a shorted capacitor of polar (Pca21) Hf0.5Zr0.5O2 (001) between W(110) electrodes (8 cation planes thick, ordered alloy, bcc W strained to fit the film, abrupt single-domain model, polarization counted from cubic fluorite, with 1/2 O removed and 1/2 N added for each outermost cation at its top interface, polarized toward the top interface) was studied in LDA on r²SCAN+rVV10 geometries (remark: not checked against measurements), where its change in conduction band offset at the top electrode relative to the stoichiometric interface equals -0.61 eV.
a ferroelectric o-phase (Pca21) Hf0.5Zr0.5O2 (001) layer between two grounded Mo (110) contacts (8 cation planes thick, ordered alloy, bcc Mo strained to fit the film, abrupt single-domain model, polarization counted from cubic fluorite, with 1/2 O removed and 1/2 N added for each outermost cation at its top interface, polarized toward the top interface) was studied in LDA on r²SCAN+rVV10 geometries (remark: not checked against measurements), where its change in conduction band offset at the top electrode relative to the stoichiometric interface equals -0.03 eV.
a ferroelectric o-phase (Pca21) Hf0.5Zr0.5O2 (111) layer between two grounded Ru (0001) contacts (6 cation planes thick, ordered alloy, hcp Ru strained to fit the film, abrupt single-domain model, polarization counted from cubic fluorite, with 1/2 O removed for each outermost cation at its top interface, polarized toward the top interface) was studied in r²SCAN+rVV10 (remark: not checked against measurements), where its change in conduction band offset at the top electrode relative to the stoichiometric interface equals -0.44 eV.
Within TASK on r²SCAN+rVV10 geometries, a T-phase (P4mm) PbTiO3 (001) layer between two grounded Pt (001) contacts (17 cation planes thick, ending in TiO2, fcc Pt strained to fit the film, abrupt single-domain model, with Hf in place of all the outermost cations at its top interface, polarized toward the top interface) (remark: not checked against measurements) is found to have a change in conduction band offset at the top electrode relative to the stoichiometric interface of 1.47 eV.
a short-circuited Al(111)/wurtzite Al0.67Sc0.33N(0001)/Al(111) capacitor (8 cation planes thick, ordered alloy with zigzag chains of the rarer cation, fcc Al strained to fit the film, abrupt single-domain model, with 1/3 F added for each outermost cation at its top interface, polarized toward the top interface) was studied in TASK on r²SCAN+rVV10 geometries (remark: not checked against measurements; an electrode reconstructed; an electrode reconstructed in the reference capacitor), where its change in conduction band offset at the top electrode relative to the stoichiometric interface equals -0.47 eV.